Computed values

Crystal; Space group; Functional; Colour CIELAB (L*); Colour CIELAB (a*); Colour CIELAB (b*); Colour CIELAB (C*)
rhombohedral Mg3Au4; R-3, rhombohedral; r2SCAN; 93; -1; 1; 1
rhombohedral NiTi3S6; R-3, rhombohedral; r2SCAN; 66; 0.00; 3; 3
HfZrPd4Zn2; P4/mmm; r2SCAN; 65; 3; -3; 4
Y4PdAl; F-43m; r2SCAN; 79; 0.00; -1; 1
tetragonal SrCa2B18; P4/mmm, tetragonal; r2SCAN; 62; -2; -6; 6
tetragonal TbCuAs2; P4/nmm, tetragonal; r2SCAN; 72; 5; 4; 7
tetragonal Zr3PdZn2; P4mm, tetragonal; r2SCAN; 79; -2; 0.00; 2
NiAuSi2; P-3m1; r2SCAN; 80; 2; 10; 10